* Hf5Zr2N2 (C2/m), (010) surface: r2SCAN work function 3.4 eV
* C11b WSi2(1 1 0) surface: r2SCAN+rVV10 work function 4.3 eV; vs expt.: WSi2 (I4/mmm): work function = 4.62 eV
* TaV2O4F2 (P42/mnm), (211) surface: r2SCAN work function 4.3 eV
* Li3Pd2Tl4 (P-3m1), (0001) surface: r2SCAN work function 3.3 eV
* NaLaThRuAsO2Te (P4/nmm), (001) surface: r2SCAN work function 1.5 eV
* HfZnGa2(1 1 1) surface (P4/mmm): PBEsol work function 4.5 eV
* Sc6Sn2O(10-10) surface (P-3m1): r2SCAN work function 3.8 eV
* Co2NiB (Pnma), (021) surface: r2SCAN work function 4.8 eV
* YMg4Zr3(2 1 1) surface (Im-3m): r2SCAN work function 3.6 eV
* Li12Ca2La2Te3(10-14) surface (R-3m): r2SCAN work function 2.8 eV
* Sc2B2S(11-22) surface (P-6m2): r2SCAN work function 3.2 eV
* CaAg2Si2(1 0 2) surface (P4/nmm): r2SCAN work function 3.8 eV
* Hg9Al2Ge4F24(0 0 1) surface (P-1): r2SCAN+D4 work function 4.7 eV
* PtGe2S2(02-21) surface (R-3): r2SCAN+rVV10 work function 5.1 eV
* W2MoB6(3 1 0) surface (Cmcm): r2SCAN work function 4.4 eV
* Nb6IrAl (Pm-3), (211) surface: r2SCAN work function 4.0 eV